DFT results

Within DFT (LDA), Cr-site Zn (Zn_Cr) (site 1 of 2) in scandium vanadium chromium oxide (ScVCr2O6) in R3, #146 (1-in-8 replacement) is found to have a theoretical gap between the highest occupied and lowest unoccupied levels of 0.000 eV.
Ba2CuSi2O7 in P-421m was studied in DFT-HSE06, where its theoretical gap between the highest occupied and lowest unoccupied levels equals 3.554 eV and its largest local magnetic moment (spin contribution) equals 0.783 μ_B.
Within r²SCAN+rVV10, In-site Ru (Ru_In) in CuAu-type CuInS2 (1-in-8 replacement) is found to have a theoretical gap between the highest occupied and lowest unoccupied levels of 0.000 eV.
Within DFT-r2SCAN, Sn-site Sb (Sb_Sn) (3-fold site) in Sn2Ge4SeTe5 in P3m1, #156 (1-in-6 replacement) is found to have a theoretical gap between the highest occupied and lowest unoccupied levels of 0.000 eV.
F-site Br (Br_F) in KFeFCl2 in P4/mmm, #123 (1-in-6 replacement) was studied in DFT-HSE06, where its theoretical gap between the highest occupied and lowest unoccupied levels equals 3.744 eV, its total spin moment ms of the cell equals 0.000 μ_B and its largest local magnetic moment (spin contribution) equals 3.554 μ_B.
Sr3Ga2Sn3 intermetallic in P21/m, #11 was studied in OFR2, where its theoretical gap between the highest occupied and lowest unoccupied levels equals 0.000 eV.
Within DFT-HSE06, a neutral Y-on-La antisite (site 1 of 3) in La5Y3Sb8 in R-3m (32-atom cell) is found to have a theoretical gap between the highest occupied and lowest unoccupied levels of 0.000 eV.
A neutral N interstitial (N_i) in yttrium scandium gallium nitride (Y2Sc2GaN5) in R3m, #160 (30 atoms/cell) was studied in r²SCAN+D3(BJ), where its theoretical gap between the highest occupied and lowest unoccupied levels equals 0.000 eV.
Within r²SCAN+rVV10, Mn substituting for Sb (6-fold site) in Sb4Te3 in R-3m (1 in 28) (remark: doubtful: the moment doesn't fit the electron count, so bands are partly filled on this k-mesh) is found to have a theoretical gap between the highest occupied and lowest unoccupied levels of 0.000 eV.
Ni-site Sn (Sn_Ni) in indium nickel oxide (InNiO3) in R3c, #161 (1-in-8 replacement) was studied in mBEEF, where its theoretical gap between the highest occupied and lowest unoccupied levels equals 0.070 eV.
A neutral vacancy on the K sublattice (V_K) (site 1 of 2) in potassium tantalum niobium oxide (K2TaNbO6) in Cm, #8 (30 atoms/cell) was studied in DSH, where its theoretical gap between the highest occupied and lowest unoccupied levels equals 0.000 eV and its largest local magnetic moment (spin contribution) equals 0.102 μ_B.
A neutral vacancy on the Sb sublattice (V_Sb) (next to 1 Al, 2 Ga and 1 In) in indium gallium aluminum antimonide (InGa2AlSb4) in Amm2, #38 (32 atoms/cell) was studied in DFT-r2SCAN, where its theoretical gap between the highest occupied and lowest unoccupied levels equals 0.000 eV.
Cu-site Pd (Pd_Cu) in a sheet of copper tin chloride (Cu2SnCl6) (1-in-8 replacement) was studied in DFT-HSE06, where its theoretical gap between the highest occupied and lowest unoccupied levels equals 1.639 eV, its total spin moment ms of the cell equals 1 μ_B and its largest local magnetic moment (spin contribution) equals 0.843 μ_B.
O-site H (H_O) (next to 1 Fe and 1 Hf) in lead iron hafnium oxide (PbFe2HfO6) in Amm2, #38 (16.7% H-doped) was studied in DFT-PBEsol (remark: not the ground state), where its theoretical gap between the highest occupied and lowest unoccupied levels equals 0.021 eV.
Within r²SCAN+rVV10, Fe4TiSi3 in P4/mmm is found to have a theoretical gap between the highest occupied and lowest unoccupied levels of 0.173 eV.
Within PBEsol+U, Cl-site Se (Se_Cl) in cesium sodium uranium chloride (Cs2NaUCl6) in Fm-3m, #225 (16.7% Se-doped) is found to have a theoretical gap between the highest occupied and lowest unoccupied levels of 2.238 eV.
A neutral S vacancy (site 3 of 5) in Cd4Zn3S5Te2 in R3m (42-atom cell) was studied in r²SCAN+D4, where its theoretical gap between the highest occupied and lowest unoccupied levels equals 0.000 eV.
A neutral As-on-Ga antisite (next to 2 P and 2 Sb) in Ga4P2AsSb in P-4m2 (32-atom cell) was studied in r²SCAN+D3(BJ)-ATM+SOC, where its theoretical gap between the highest occupied and lowest unoccupied levels equals 0.070 eV.
Within DFT-HSE06, a neutral Ge vacancy (next to 1 Si and 3 Sn) in Sn4SiGe3 in Pm (32-atom cell) is found to have a theoretical gap between the highest occupied and lowest unoccupied levels of 0.000 eV.
O-site N (N_O) (site 4 of 4) in magnesium zinc oxide (Mg3Zn4O7) in Imm2, #44 (1-in-14 replacement) was studied in DFT-HSE06, where its theoretical gap between the highest occupied and lowest unoccupied levels equals 1.773 eV, its total spin moment ms of the cell equals 1 μ_B and its largest local magnetic moment (spin contribution) equals 0.670 μ_B.
Within DFT-PBEsol, Si substituting for Al (next to 1 As and 3 P) in Ga2AlPAs2 in P3m1 (1 in 8) is found to have a theoretical gap between the highest occupied and lowest unoccupied levels of 0.000 eV.
Within GAM, a neutral F interstitial (F_i) in Sn2GeS2Se4 in P3m1, #156 (36 atoms/cell) is found to have a theoretical gap between the highest occupied and lowest unoccupied levels of 0.000 eV.
Within DFT-HSE06, Bi substituting for Tc in SrTcO3 in C2/m (1 in 6) (remark: doubtful: two programs disagree under PBEsol) is found to have a theoretical gap between the highest occupied and lowest unoccupied levels of 1.603 eV, a total spin moment ms of the cell of 0.000 μ_B and a largest local magnetic moment (spin contribution) of 0.240 μ_B.
vanadium niobium tungsten oxide (VNbW2O10) in P4mm, #99 was studied in CAM-B3LYP, where its theoretical gap between the highest occupied and lowest unoccupied levels equals 3.783 eV and its largest local magnetic moment (spin contribution) equals 0.770 μ_B.